Simulation summary

bare Cu(111), tetrakis(dimethylamido)hafnium adsorbed on a full inhibitor layer of CF3COOH (bound by CF3COOH → C2O2F3* + ½ H2; 6.1 per nm²), less one molecule per cell,, 1.48 nm² cell by transition-state theory on optB88-vdW//r2SCAN+rVV10 (remark: not checked against measurements; with estimated vibrations) -> Arrhenius activation energy of molecular desorption at 250 °C 1.26 eV, 150 °C rate constant for desorption as the intact molecule, as log10(k/s⁻¹) 7.3, 250 °C rate constant for desorption as the intact molecule, as log10(k/s⁻¹) 10.2, 350 °C rate constant for desorption as the intact molecule, as log10(k/s⁻¹) 12.1
gaseous pentamethylcyclopentadiene (C5Me5H), C atom (bonded to 3 H and C; C-C 1.49 Å; the lower in binding energy of 2 such; one of 2 alike), free molecule by RPBE ΔSCF on r2SCAN+rVV10 geometries -> C 1s core ionization energy (vacuum-level reference, calibrated using one measured peak) 290.27 eV, C 1s core-level shift with respect to C bound to 4 H atoms in gaseous CH$_{4}$ -0.57 eV
scandium-doped wurtzite AlN (33.3% of cation sites), (0001) film, biaxial strain ε = -3%, one Al$_{32}$Sc$_{16}$N$_{48}$ quasirandom cell, lowest-lying unconstrained +P to −P path found, 48 f.u. by r2SCAN+rVV10 -> volume per cation site at the transition state 23.06 Å3, transition-state c/a ratio 1.682, theoretical electronic band gap (at the transition state) 3.45 eV
the gas-phase dissociative ionization e⁻ + Fe(CO)4(OH2) → Fe(CO)4 + H2O⁺ + 2 e⁻ by r2SCAN-D4//ωB97X-D3(BJ) (remark: not checked against measurements; the double hybrid and the other functionals disagree; a ground state's spin is unsure) -> 0 K thermochemical threshold energy 12.86 eV
bare, unpassivated (110) RuAl, C atom (bonded to 3 H and Si; one of 2 alike) of intact adsorbed SiMe2Cl2, coverage = 1.00/nm2 by r2SCAN ΔSCF on r2SCAN+rVV10 geometries (remark: its lab check passed, but had no case like this; at best metastable, as a reacted form is lower; the hole is probably overscreened in this small cell) -> C 1s binding energy (referenced to the Fermi level, calibrated to one measured line) 285.04 eV
H-passivated 4H-SiC(0001), reaction CH4(g) + H* → CH3* + H2(g) (exchange with a surface group; the two bonds swap partners) at a surface Si atom, lateral cell area of 0.98 nm² by r2SCAN+rVV10 -> Bader charge of reacting Si (TS) 2.86 e, Bader charge of reacting C (TS) -0.43 e
non-defect O atom near the interface of a-In$_{3}$GaZn$_{2}$O$_{8}$ with an a-HfO$_{2}$ overlayer, 1.7 Å into the amorphous In3GaZn2O8 from interface 1, total charge +1, reaction: O-H → H on another O, sought towards the channel's middle by r2SCAN + harmonic transition-state theory (remark: one path at one site in one model; only H's modes are counted; no tunnelling; not checked against measurements) -> ratio of forward rate constants for H and D, k$_{f}$(H)/k$_{f}$(D), at 125 °C 2.8, ratio of forward rate constants for H and D, k$_{f}$(H)/k$_{f}$(D), at 400 °C 2.0
the gas-phase reaction ZnH(NiPr2) → ZnH(NHiPr) + propene by PBE0-D3(BJ) (remark: not checked against measurements) -> 298 K reaction enthalpy 83.1 kJ/mol, reaction entropy at a temperature of 298 K and a pressure of 1 bar 193 J/(mol K)
amorphous HfO$_{2}$ with 6.7 OH/nm², reaction C3H9OSi* + H2O → C3H10OSi + OH* at a full inhibitor layer of (diethylamino)trimethylsilane (bound by SiMe3(NEt2) + H* → SiC3H9* + C4H11N; 2.5 per nm²), A = 1.19 nm², P = 10 Pa by transition-state theory on rev-vdW-DF2//r2SCAN+rVV10 (remark: r2SCAN+rVV10 missed its lab check on layers' densities and losses; one patch of a glass that a learned potential made; the loss may only thin the layer) -> log10 of the net rate per site in s⁻¹ at 150 °C, ignoring competing reactions -0.6, log10 of the net rate per site in s⁻¹ at 250 °C, ignoring competing reactions -0.4, log10 of the net rate per site in s⁻¹ at 350 °C, ignoring competing reactions -0.2, log10 of the net rate per site in s⁻¹ at 450 °C, ignoring competing reactions -0.1
one Pt adatom on freestanding perfect h-BN monolayer with the in-plane lattice expanded by 2% biaxially by rev-vdW-DF2 on r2SCAN+rVV10 geometries (remark: not checked against measurements) -> E$_{b}$ for penetration through the sheet, from the landing site 5.67 eV
gaseous CClBrI⁺, singlet, cation of: bromochloroiodomethyl radical by ωB97X-D3(BJ) -> ZPE 0.193 eV
elemental ruthenium (Ru) (P6$_{3}$/mmc, no. 194), jump of one solute Si atom into a neighboring Ru vacancy, hop length 2.64 Å, hop vector (0.33, 0.67, 0.5) in units of the lattice vectors a, b, c by r2SCAN + a wind-force scattering model (remark: this method missed its lab check; its sign is often wrong in transition metals) -> electromigration wind-force coefficient K, Z*$_{wind}$ × ρ, with j parallel to the jump vector (negative = force in the direction of electron flow) 93 uOhm cm, electron-wind coefficient K = Z*$_{wind}$ ρ for current along c (negative for a push along the electron flow) 110 uOhm cm, electromigration wind-force coefficient K, Z*$_{wind}$·ρ, current ⊥ c (negative when the force is along the electron flow) 60 uOhm cm
gas-phase dissociation GeMe(OH)⁺ → GeMe + OH⁺ by ωB97M-V//ωB97X-D3(BJ) (remark: not checked against measurements) -> dissociation energy D_0 8.92 eV
Mo native oxide, modeled as a-MoO$_{3}$ with 4.1 OH/nm², reaction O-H* + MoCl5 → O-MoCl4* + HCl (with that O pulled off the surface), slab cell with a surface area of 1.46 nm² by optB88-vdW//r2SCAN+rVV10 (remark: not checked against measurements; one patch of a glass that a learned potential made; other bonds change too) -> energy of the separated products relative to the separated reactants -0.90 eV
*Ta(NH)Br$_{2}$ → *Ta(HBr)NBr on ε-TaN(10$\bar{1}$1) (N-terminated) by rev-vdW-DF2 (remark: this method puts whole depositions too far uphill) -> reaction energy at infinite separation of the adsorbed species 2.26 eV
amorphous oxide of In and Ga in the atomic ratio 3:1, Ga atom (neighbours O at 1.86, 1.89 and 1.89 Å; H at 1.53 Å; nearest metal In at 3.00 Å; 1.53 Å from the defect) at an O vacancy holding two H (charge 0; as two H on metals; the missing O was bonded to 1 In and 2 Ga; nearest metals Ga at 1.8 Å, In at 2.2 Å, Ga at 2.5 Å, Ga at 2.9 Å and Ga at 3.5 Å) by HSE06 on r2SCAN geometries (remark: such values missed their lab check; a learned potential made the glass) -> ⁷¹Ga quadrupolar coupling constant C_Q -34.1 MHz, η$_{Q}$ 0.24
[CrO(O$_{2}$)$_{2}$(OH)]⁻(aq), roughly pentagonal pyramidal, singlet, ligand bound by 4 O; ligand, in any protonation state: peroxide by B3LYP-D4/C-PCM with 12 explicit outer waters -> d$_{av}$(Cr–O_ligand) 1.840 Å, average Cr=O bond length 1.544 Å, mean Cr–OH bond distance 1.863 Å, number of H-bonds donated to outer-shell waters 1, number of HOH···solute hydrogen bonds from the outer waters 4
amorphous InGaZnO$_{4}$ quenched at 270 K/ps, O atom (bonded to 2 In, 1 Ga and 1 Zn; to 1 In, 1 Ga and 2 Zn without the defect; 2.00 Å from the defect) at an O vacancy holding one H (charge +1; as H on metal; the missing O was bonded to 1 In and 2 Zn; nearest metals Zn at 1.8 Å, In at 2.2 Å, Zn at 2.3 Å, In at 2.8 Å and Ga at 3.1 Å) by LAK on r2SCAN geometries (remark: such values missed their lab check; a learned potential made the glass; includes a lasting rearrangement of the glass) -> oxygen-17 quadrupolar coupling C_Q -2.40 MHz
gas-phase dissociative electron attachment e⁻ + GeMe3(iPr) → GeMe3 + iPr⁻ by ωB97M-V//ωB97X-D3(BJ) (remark: not checked against measurements) -> 0 K thermochemical threshold energy 3.43 eV
α-cristobalite SiO$_{2}$(101) with a single-silanol density of 4.9 nm⁻², gain peak (mostly the O-H stretch of OH bonded to Si; the higher in wavenumber of 2 such) in the infrared difference spectrum (after less before, reacting groups only, field normal to the surface, 20 cm-1 line width) of the step O-Hf(C5H5)(NMe2)2* → O-HfH(C5H5)(NMe2)* + MeN=CH2 (earlier: HfCp(NMe2)3 binds at O-H and loses NMe2 as HNMe2), A$_{cell}$ = 1.6 nm² by r2SCAN+rVV10 (remark: such values missed their lab check in r2SCAN+rVV10; the product may have lower forms) -> vibrational frequency in the harmonic approximation 3542 cm-1
Si$_{0.5}$Ge$_{0.5}$(100)(2×1) at 1 ML H coverage (one H on each dimer atom), reaction Ge-H* + GeH4 → Ge-GeH3* + H2, A = 1.22 nm², P = 10 Pa by transition-state theory on optB88-vdW//r2SCAN+rVV10 (remark: not checked against measurements; one random arrangement of the alloy) -> log10 k in s⁻¹ for the product desorption step at 250 °C 10.9
a-In–Ga–Zn–O with cation ratio In:Ga:Zn = 4:2:3, Zn atom (bonded to 3 O at 1.87 to 1.95 Å), quenched structure 3, no defects by LAK on r2SCAN geometries (remark: such values missed their lab check; a learned potential made the glass) -> ⁶⁷Zn quadrupolar coupling constant C_Q 54.0 MHz
transfer of one hydrogen atom from adsorbed CH$_{2}$CHCC to the Mo/N-terminated β-Mo$_{2}$N(001) surface to leave adsorbed CHCHCC by harmonic transition-state theory on r2SCAN+rVV10//rev-vdW-DF2 (remark: the same calculation in rev-vdW-DF2 missed its lab check on barriers; the program warned about an electronic state) -> log10 k$_{f}$(200 °C) in s⁻¹ 8.1, log10 k$_{f}$(300 °C) in s⁻¹ 8.9, log10 k$_{f}$(400 °C) in s⁻¹ 9.6
gaseous TiCl4(SMe2), name: tetrachloro(dimethyl sulfide)titanium by ωB97M-V without VV10//ωB97X-D3(BJ) -> dipole moment 5.15 D